Calculated properties

Task: estimate the harmonic transition-state theory on RPBE//rev-vdW-DF2 result for the reaction Ru(C6H6)* → Ru(cyclo[CCHCHCHCHCH])* + H* on Ru(0001).
Answer: log₁₀ of the forward rate constant kf (s⁻¹) at 200 °C -1.3, log₁₀ of the forward rate constant kf (s⁻¹) at 300 °C 1.1, log₁₀ of the forward rate constant kf (s⁻¹) at 400 °C 2.8 and log10 of the reverse reaction rate per site in s⁻¹ at unit coverages and 300 °C 6.2

Q: What does CCSD(T)//ωB97X-D3(BJ) give for the gas-phase dissociative ionization e⁻ + Ga(SiH3)2 → Ga(SiH3)⁺ + SiH3 + 2 e⁻ (remark: not checked against measurements)?
A: The 0 K thermochemical threshold energy is 8.86 eV.